First-principles data

ferroelectric orthorhombic hafnium(IV) oxide, Sc$_{Hf}$-Y$_{Hf}$
functional: HSE06
remark: the host may rearrange around Sc_Hf–Y_Hf(0)
trap level E$_{t}$ − E$_{v}$ (0/2-): 1.02 eV
trap depth E$_{c}$ − E$_{t}$ (0/2-): 5.07 eV

tetragonal barium molybdate(VI), Ta$_{Mo}$ center, at the allowed chemical potentials that minimize its formation energy
functional: r2SCAN with HSE06 band edges
remark: further charges may be stable
formation energy E$_{f}$ of the defect with charge +1 for a Fermi level at the top of the valence band: 1.05 eV
formation energy E$_{f}$ of the defect with charge 0 for a Fermi level at the top of the valence band: 2.25 eV
formation energy E$_{f}$ of the defect with charge -1 for a Fermi level at the top of the valence band: 4.04 eV